First-principles data

With PBE+D3(BJ), we obtain for the (010) surface plane of orthorhombic InGaAlP3 [No. 44] (4.0 Å thin film) (remark: doubtful: it includes the strain energy of another functional's geometry) an E_surf of 0.82 J/m^2.

With GGA-PBEsol, we obtain for a (001) thin film of LiI (film thickness ~15 Å) a computed smallest valence-to-conduction band gap at the same k-point of 4.284 eV.

With GGA-PBE, we obtain for ilmenite-type NaNbO3 [R-3] (remark: doubtful: it includes the strain energy of another functional's geometry) a formation energy of -2.58 eV atom⁻¹. Experiment gives NaNbO3 (orthorhombic, Pbcm) a formation enthalpy of -1287 kJ/mol (298 K).

Calculations on monoclinic Ca2MgCdSi4O12 [No. 5] with mBJ yield an electron effective mass of 0.50 m₀.